First-principles data

[GGA-PBE] TiZr3N4 (P4/mmm, #123), +1.5% equibiaxial strain in (001): density of states within about 0.2 eV of the Fermi energy = 0.386 states/eV per atom, energy relative to the unstrained structure = 8.731 meV atom⁻¹, average in-plane normal stress (+ tensile, − compressive) = 7.665 GPa
[LDA] WC-type MoP, -1.5% equibiaxial strain in (0001): density of states within about 0.2 eV of the Fermi energy = 0.350 states/eV per atom, Fermi-surface average of v_F = 6.792 10⁵ m/s, energy relative to the unstrained structure = 8.384 meV atom⁻¹, average in-plane normal stress (+ tensile, − compressive) = -6.356 GPa